With Boltzmann equation in r²SCAN, we obtain for cubic yttrium oxyfluoride (F-43m) (temperature: 300) a κl,avg at T = 300 K (r²SCAN) of 13.8 W m-1 K-1, a lowest directional κL at 300 K (r2SCAN, phonon BTE) of 13.76 W m-1 K-1, a max/min LTC anisotropy at 300 K (DFT-r2SCAN + BTE) of 1.00, a mean relative spectral width of the phonon modes at 300 K from Boltzmann transport theory at the r²SCAN level of 2.40 % and a r2SCAN BTE coherent share of κ_lat at 300 K of 3.00 %.
With Boltzmann equation in r²SCAN, we obtain for wurtzite beryllium selenide (temperature: 300) a κl,avg at T = 300 K (r²SCAN) of 81.2 W m-1 K-1, a lowest directional κL at 300 K (r2SCAN, phonon BTE) of 80.42 W m-1 K-1, a max/min LTC anisotropy at 300 K (DFT-r2SCAN + BTE) of 1.01, a mean relative spectral width of the phonon modes at 300 K from Boltzmann transport theory at the r²SCAN level of 0.21 % and a r2SCAN BTE coherent share of κ_lat at 300 K of 0.03 %.
Calculations on Gd3PSe3 (Pm-3m) (temperature: 300) with Boltzmann equation in r²SCAN (remark: without scattering by spins) yield a κl,avg at T = 300 K (r²SCAN) of 5.7 W m-1 K-1, a lowest directional κL at 300 K (r2SCAN, phonon BTE) of 5.75 W m-1 K-1 and a max/min LTC anisotropy at 300 K (DFT-r2SCAN + BTE) of 1.00.
Calculations on ZnInAl3As4Se (R3m) (temperature: 300) with Boltzmann equation in r²SCAN yield a κl,avg at T = 300 K (r²SCAN) of 16.4 W m-1 K-1, a lowest directional κL at 300 K (r2SCAN, phonon BTE) of 9.86 W m-1 K-1, a max/min LTC anisotropy at 300 K (DFT-r2SCAN + BTE) of 1.99, a mean relative spectral width of the phonon modes at 300 K from Boltzmann transport theory at the r²SCAN level of 0.78 % and a r2SCAN BTE coherent share of κ_lat at 300 K of 0.59 %.
Calculations on h-magnesia (P63/mmc) (temperature: 300) with Boltzmann equation in r²SCAN yield a κl,avg at T = 300 K (r²SCAN) of 81.9 W m-1 K-1, a lowest directional κL at 300 K (r2SCAN, phonon BTE) of 58.34 W m-1 K-1, a max/min LTC anisotropy at 300 K (DFT-r2SCAN + BTE) of 2.21, a mean relative spectral width of the phonon modes at 300 K from Boltzmann transport theory at the r²SCAN level of 0.70 % and a r2SCAN BTE coherent share of κ_lat at 300 K of 0.35 %. Measurements on MgO (Fm-3m) find a thermal conductivity of 38 W/(m K) (ceramic, 298 K).
With Boltzmann equation in r²SCAN, we obtain for Cs3K3Pd2PtC6 (C2) (temperature: 300) a κl,avg at T = 300 K (r²SCAN) of 1.76 W m-1 K-1, a lowest directional κL at 300 K (r2SCAN, phonon BTE) of 0.48 W m-1 K-1, a max/min LTC anisotropy at 300 K (DFT-r2SCAN + BTE) of 5.23, a mean relative spectral width of the phonon modes at 300 K from Boltzmann transport theory at the r²SCAN level of 4.37 % and a r2SCAN BTE coherent share of κ_lat at 300 K of 34.23 %.
Calculations on MgAlSiP3 (Cm) (temperature: 300) with Boltzmann equation in r²SCAN yield a κl,avg at T = 300 K (r²SCAN) of 35.7 W m-1 K-1, a lowest directional κL at 300 K (r2SCAN, phonon BTE) of 30.52 W m-1 K-1, a max/min LTC anisotropy at 300 K (DFT-r2SCAN + BTE) of 1.40, a mean relative spectral width of the phonon modes at 300 K from Boltzmann transport theory at the r²SCAN level of 0.48 % and a r2SCAN BTE coherent share of κ_lat at 300 K of 0.23 %.
Calculations on PtGe3O8 (Cmmm) (temperature: 300) with Boltzmann equation in r²SCAN yield a κl,avg at T = 300 K (r²SCAN) of 39.1 W m-1 K-1, a lowest directional κL at 300 K (r2SCAN, phonon BTE) of 32.65 W m-1 K-1, a max/min LTC anisotropy at 300 K (DFT-r2SCAN + BTE) of 1.53, a mean relative spectral width of the phonon modes at 300 K from Boltzmann transport theory at the r²SCAN level of 0.73 % and a r2SCAN BTE coherent share of κ_lat at 300 K of 1.00 %.
Calculations on Ru2HfSi (Fm-3m) (temperature: 300) with Boltzmann equation in r²SCAN yield a κl,avg at T = 300 K (r²SCAN) of 16.0 W m-1 K-1, a lowest directional κL at 300 K (r2SCAN, phonon BTE) of 16.04 W m-1 K-1, a max/min LTC anisotropy at 300 K (DFT-r2SCAN + BTE) of 1.00, a mean relative spectral width of the phonon modes at 300 K from Boltzmann transport theory at the r²SCAN level of 0.57 % and a r2SCAN BTE coherent share of κ_lat at 300 K of 0.83 %.
With Boltzmann equation in r²SCAN, we obtain for CaCdHf2O6 (calcium cadmium hafnium oxide) (R3) (temperature: 300) a κl,avg at T = 300 K (r²SCAN) of 7 W m-1 K-1, a lowest directional κL at 300 K (r2SCAN, phonon BTE) of 5.61 W m-1 K-1, a max/min LTC anisotropy at 300 K (DFT-r2SCAN + BTE) of 1.38, a mean relative spectral width of the phonon modes at 300 K from Boltzmann transport theory at the r²SCAN level of 2.05 % and a r2SCAN BTE coherent share of κ_lat at 300 K of 3.61 %.
With Boltzmann equation in r²SCAN, we obtain for ordered Cs0.25Rb0.75IrTaO6 (Pmm2) (temperature: 300) (remark: without scattering by spins) a κl,avg at T = 300 K (r²SCAN) of 1.96 W m-1 K-1, a lowest directional κL at 300 K (r2SCAN, phonon BTE) of 1.85 W m-1 K-1 and a max/min LTC anisotropy at 300 K (DFT-r2SCAN + BTE) of 1.12.
Calculations on IrPS (Pmn21) (temperature: 300) with Boltzmann equation in r²SCAN yield a κl,avg at T = 300 K (r²SCAN) of 55.3 W m-1 K-1, a lowest directional κL at 300 K (r2SCAN, phonon BTE) of 39.43 W m-1 K-1, a max/min LTC anisotropy at 300 K (DFT-r2SCAN + BTE) of 1.87, a mean relative spectral width of the phonon modes at 300 K from Boltzmann transport theory at the r²SCAN level of 0.24 % and a r2SCAN BTE coherent share of κ_lat at 300 K of 0.05 %.